Calculated properties

At the GGA-PBEsol level, the monoclinic Pd5AuIn6(001) surface [No. 10] (20.9 Å film) shows a mean density of states in a window of roughly ±0.2 eV centred on EF of 0.361 states/eV per atom. At the GGA-PBEsol level, a neutral Ge vacancy (site 1 of 3) in Sr2Rh3PdGe4 [P-4m2] (30-atom cell) shows a mean density of states in a window of roughly ±0.4 eV centred on EF of 0.613 states/eV per atom. According to r²SCAN+rVV10, a 2D slab of orthorhombic ordered WSe0.5Te1.5 [No. 26] (2 layers) has a computed direct band gap of 1.008 eV. At the SOGGA level, IrPTe [Pmn21] shows a mh* (harmonic average over directions) of 0.263 m_e, a VRH shear modulus G of 92.65 GPa, an E_VRH of 235.6 GPa, a Poisson's ratio (Hill) of 0.271 and a polycrystalline longitudinal sound velocity of 5.335 km/s. At the r²SCAN level, orthorhombic TaNb2ReS8 [No. 44] shows a mean density of states in a window of roughly ±0.4 eV centred on EF of 0.379 states/eV per atom. According to HSE, rhombohedral Ti2Ni2Zn3 [No. 166] has a mean density of states in a window of roughly ±0.4 eV centred on EF of 0.353 states/eV per atom. At the optB86b-vdW level, the (001) surface of U2RhC2 [I4/mmm] (6.2 Å film) shows a magnetic moment per atom of 0.5 μB per atom. At the MS1 level, the orthorhombic Ca3FeN3(001) surface [No. 63] (12.4 Å film) shows a magnetic moment per atom of 0.4 μB per atom. According to PET-MAD-S 1.6 (machine-learned potential), a Pb-on-Ge substitution (Pb_Ge) in orthorhombic Ag2CdGeS4 [No. 33] (1 in 4) has a ΔE_sub of 1.1 eV. According to HSE, the monoclinic MoSi2O6(001) surface [No. 15] (4.9 Å film) has an average nearest-neighbor distance ⟨dNN⟩ of 1.676 Å, a geometric slab thickness excluding atomic radii of 4.986 Å and a min. internuclear distance of 1.628 Å. According to GGA-PBEsol, neutral Ga on the P site (Ga_P) (next to 4 Ga) in trigonal InGa2Al3P6 [No. 156] (48-atom cell) (remark: doubtful) has a total magnetization of the cell of 0.142 μB and a largest on-site spin moment of 0.010 μB. According to LDA, Ni substituting for Mg in chalcopyrite MgSiP2 [I-42d] (1 in 8) has a computed occupied-unoccupied gap of 0.065 eV. According to r²SCAN, a neutral Ca vacancy (V_Ca) (14-fold site) in monoclinic Ca3Mg7Ag4 [No. 12] (42-atom cell) has a mean density of states in a window of roughly ±0.4 eV centred on EF of 0.492 states/eV per atom. According to rVV10, a neutral Ti vacancy (V_Ti) in trigonal TiPtTe4 [No. 164] (24-atom cell, from the pure elements) has a ΔEf of 2.6 eV. At the r²SCAN level, neutral Y on the Al site (Y_Al) (8-fold site) in tetragonal Y5PdAl4 [No. 123] (40-atom cell, from the pure elements) shows a ΔEf of 1.6 eV. According to GGA-PBEsol, a neutral Ni vacancy (V_Ni) (next to 4 Fe and 8 Ni) in tetragonal MnFeNi6 [No. 123] (32-atom cell, from the pure elements) has a ΔEf of 2.0 eV. At the LDA level, neutral Mn on the Au site (Mn_Au) (site 3 of 5) in tetragonal MnAu12Ag3 [No. 123] (32-atom cell, from the pure elements) (remark: doubtful: it includes the strain energy of another functional's geometry) shows a ΔEf of 0.7 eV. At the PBEsol+SOC level, the (100) surface of U2Fe2Sn [P4/mbm] (7.2 Å film) (remark: doubtful) shows a magnetic moment per atom of 0.2 μB per atom. According to HSE, the tetragonal SrMg2Rh2(100) surface [No. 127] (11.6 Å film) has a computed Eg of 0.0 eV. At the GGA-PBEsol level, the Heusler Ni2MnSn(110) surface [No. 225] (4.2 Å film) shows a magnetic moment per atom of 1.1 μB per atom. According to LDA, the (010) surface of Hf3Ti2In [Cmmm] (6.6 Å film) has a WF of 3.6 eV. At the r²SCAN+SOC level, tetragonal NiCu3 [No. 123] shows a computed Eg of 0.0 eV. Experiment gives Cu0.75Ni0.25 (alloy, Fm-3m) a band gap of 0 eV (metallic, no gap). At the WC level, the (11-20) surface of Sn2GeSe3 [P3m1] (8.2 Å film) (remark: doubtful: it includes the strain energy of another functional's geometry) shows a surface energy γ of 0.4 J m-2. At the HSE12s level, O substituting for N in SrLaRh2N2 [P-4m2] (1 in 8) shows a mean density of states in a window of roughly ±0.4 eV centred on EF of 0.347 states/eV per atom.